DFT results

Mg4Te3S (space group P-43m) was studied in r2SCAN+rVV10, where its G-modulus equals 15 GPa and its Young's modulus equals 39 GPa.
Te6O11Cl2 (space group Cmcm, orthorhombic) was studied in r2SCAN+rVV10, where its bulk modulus K equals 44 GPa.
Zr4PtSi (space group P4/mcc, tetragonal) was studied in DFT (r2SCAN), where its calculated band gap E_g equals 0.0 eV.
Within DFT (r2SCAN), a Ti3Re2Cu(110) slab (space group P4/mmm, tetragonal) is found to have an E_ads(Cl) from r2SCAN of -2.42 eV, a ΔE_OH* (r2SCAN) of -2.04 eV and a r2SCAN adsorption energy of Cl relative to that of OH of -0.38 eV.
Within DFT (r2SCAN), a Sm2BeGa2O7(310) slab (space group P-42_1m, tetragonal) is found to have a specific surface energy of 1.5 J/m^2.
Ta11VN12 (space group R32, rhombohedral) was studied in DFT-LDA, where its ρ equals 14.89 g cm⁻³, its ΔE vs. competing phases equals 15 meV per atom and its Fermi-level density of states equals 0.04 per eV per atom.
Ti3Pd4Zn4 (space group Immm, orthorhombic) was studied in DFT (r2SCAN), where its bulk modulus K equals 150 GPa.
The (331) surface of V3Cr3C (space group Fd-3m) (no spin) was studied in DFT (r2SCAN), where its specific surface energy equals 3.3 J/m^2.
Within DFT (r2SCAN), Zr3AlN (space group Cmcm) is found to have an elongation of the equilibrium crystal shape of 1.01, a degree of flatness of the equilibrium particle shape of 1.05, a percentage area of the main crystallographic form in the equilibrium habit of 29 %, a mean specific surface energy of the Wulff polyhedron of 1.98 J/m^2, a formation energy of a 5-nanometer particle of -0.822 eV/atom and an equilibrium morphology sphericity of 0.95.
Within the study of doping limits (r2SCAN, against HSE06's band edges), Zn2TaN3 (space group Cmc2_1, orthorhombic) is found to have an n-type dopability limit below the conduction-band minimum (CBM) of 0.30 eV and a p-type doping limit above the VBM of 1.26 eV.
The (103) surface of SbAsSe3 (space group Pnma) was studied in r2SCAN+D4, where its specific surface energy equals 0.2 J/m^2.
Zn3Ti2O7 (space group Cmc2_1, orthorhombic) was studied in hybrid DFT (HSE06), where its calculated band gap E_g equals 4.2 eV.
Within r2SCAN+rVV10, an Y4TlS2(131) slab (space group Cmcm, orthorhombic) is found to have a specific surface energy of 1.2 J/m^2.
Within DFT (r2SCAN), a MgCoAl4(101) slab (space group Pmma, orthorhombic) (no spin) is found to have a specific surface energy of 1.3 J/m^2.
Within hybrid DFT (HSE06), rubidium tantalate (space group R-3, rhombohedral) is found to have a calculated minimum vertical gap between the valence and conduction bands of 6.07 eV, a ρ of 6.34 g cm⁻³ and a ΔE vs. competing phases of -18 meV per atom.
Sr2MnAs2 (space group Cmc21) was studied in r2SCAN+rVV10, where its mean specific surface energy of the Wulff polyhedron equals 0.91 J/m^2.
Sc4Ti3O12 (space group P-1) (gap: HSE06, wavelength: 589, thickness: 500) was studied in r2SCAN with independent particles and HSE06's gap, where absorption reaches 1 per μm, where its photon energy at α = 1 × 10⁴ cm⁻¹ equals 4.63 eV.
Within DFT (r2SCAN), Ti5Al2CN2 (space group R-3m, rhombohedral) is found to have an atomic volume of 13 A^3/atom.
Within hybrid DFT (HSE06), CsCu3O2 (space group P-3m1, trigonal) is found to have a calculated band gap E_g of 2.7 eV.
KLuZnSe3 (space group Cmcm) was studied in hybrid DFT (HSE06), where its calculated minimum vertical gap between the valence and conduction bands equals 3.13 eV and its bandgap calculated with spin–orbit coupling (SOC) equals 3.02 eV.
Within the study of a defect in DD-RSH-CAM (with r2SCAN+rVV10's lattice and size correction), N on Se's site in SiSe2 (space group Ibam) is found to have a donor level below the CBM (DD-RSH-CAM) of 2.94 eV, a defect acceptor ionization energy E_A − E_V from DD-RSH-CAM of 1.27 eV and a depth of the deepest CTL from the closest band edge (DD-RSH-CAM functional) of 1.27 eV.
Within r2SCAN, against HSE06's band edges, the Se interstitial (Se_i) in β-NaFeO2-type zinc germanium dinitride is found to have a donor ionization energy of 1.75 eV and a depth of the deepest CTL from the closest band edge of 1.50 eV.
Within DFT (r2SCAN), Ca4Pd3Cu (space group Pmm2, orthorhombic) is found to have a ρ of 4.83 g cm⁻³, a ΔE vs. competing phases of 18 meV per atom, an energy of cohesion of 3.62 eV/atom and a Fermi-level density of states of 0.36 per eV per atom.
CaSbO3 (space group R3, rhombohedral) was studied in DFT (r2SCAN), where its atomic volume equals 14 A^3/atom.